Calculated properties

Within r2SCAN+rVV10, pinacolborane adsorbed on clean TiN(100) (1.16 nm² supercell) is found to have a shortest distance from the molecule's B to the surface's N of 1.54 Å, a shortest distance from the molecule's O to the surface's Ti of 2.16 Å, an adsorption-induced elongation of the molecule's longest-stretched B-O bond of 10 % and a net Bader charge of the adsorbed molecule of -0.05 e.